Simulation summary

orthorhombic Mg3BaO4 in Pmmn
functional: DFT (r2SCAN)
mass density: 4.50 g/cm³
energy relative to competing phases: 57 meV atom⁻¹
cohesive energy of the solid: 5.18 eV/atom

monoclinic Fe14Mn2CaO24 in Cm
functional: r2SCAN+U
mass density: 4.70 g/cm³
energy relative to competing phases: 56 meV atom⁻¹

rhombohedral SrSb2B2O7 in R32
functional: DFT (r2SCAN)
mass density: 4.93 g/cm³
energy relative to competing phases: 35 meV atom⁻¹
cohesive energy of the solid: 5.52 eV/atom

TiV3C4 in R-3m
functional: DFT (r2SCAN)
mass density: 5.62 g/cm³
energy relative to competing phases: 51 meV atom⁻¹
cohesive energy of the solid: 6.79 eV/atom
electronic DOS g(E_F): 0.50 per eV per atom

monoclinic In3CuSi2 in C2/m
functional: DFT (r2SCAN)
mass density: 5.86 g/cm³
energy relative to competing phases: 51 meV atom⁻¹
cohesive energy of the solid: 3.39 eV/atom
electronic DOS g(E_F): 0.24 per eV per atom

Cr2O5 in Pmmn
functional: r2SCAN+U
mass density: 3.30 g/cm³
energy relative to competing phases: 78 meV atom⁻¹

monoclinic NbSnSe4 in P2/m
functional: optB86b-vdW
mass density: 6.12 g/cm³
electronic DOS g(E_F): 0.14 per eV per atom

tetragonal Y2GeS in I4_1/amd
functional: r2SCAN+rVV10
mass density: 5.05 g/cm³
energy relative to competing phases: -21 meV atom⁻¹
cohesive energy of the solid: 5.71 eV/atom
electronic DOS g(E_F): 0.14 per eV per atom